1. Ba3Pd2Cu2(010) slab [C2/m], 10.9 Å slab: HSE06 hybrid DFT (remark: doubtful: it includes the strain energy of another functional's geometry) surface energy σ 0.63 J/m^2
2. In2SnS(110) slab [I-42d], 8.8 Å slab: PET-OMat-S (machine-learned potential) surface energy σ 0.28 J/m^2
3. Pb3SnSe3Te(110) slab [P4mm], 15.7 Å slab: SOGGA (remark: doubtful: it includes the strain energy of another functional's geometry) surface energy σ 0.26 J/m^2
4. PaO2(110) slab [Fm-3m], 7.6 Å slab: r2SCAN-L (remark: doubtful: it includes the strain energy of another functional's geometry) surface energy σ 1.44 J/m^2
5. MgSnN2(110) slab [I-42d], 5.1 Å slab: r2SCAN meta-GGA surface energy σ 1.84 J/m^2
6. ZrV2Ga4(101) slab [I4/mmm], 4.0 Å slab: PET-OMat-S (machine-learned potential) surface energy σ 1.33 J/m^2
7. Cs2TaBr2I4 [C2/m], (110) surface, 12.9 Å film: DFT (PBEsol) surface energy σ 0.07 J/m^2
8. MnFe2CoPt2(110) slab [P4mm], 3.7 Å slab: PBEsol+SOC surface energy σ 2.48 J/m^2